N₂VZr (#166), at 6 GPa | DFT (PBEsol) | V/N: 10 Å³/atom
Ge₄SSe₂Te (#6), +2% biaxial strain in the (001) plane, other dimensions held | DFT (PBEsol) | hole eff. mass (directional harmonic avg.): 0.463 m₀